We ran r2SCAN+rVV10 on the band of the rock of CH3 bonded to N (the highest in wavenumber of 3 such; 3 modes per cell) at the reacting site after the step Zr-O-H* + Hf(NMe2)4 → Zr-O-Hf(NMe2)3* + HNMe2 (earlier: ZrCl4 binds at O-H and loses Cl as HCl, then H2O replaces the grafted group's Cl with OH, releasing HCl (three times)) on SiO2(101) (α-cristobalite, 4.9 single silanols/nm²) (computational cell 1.6 nm² in area) (remark: not checked against measurements; the product may have lower forms) and found that its IR band intensity per simulation cell (electric field along the surface normal) is 35 km/mol.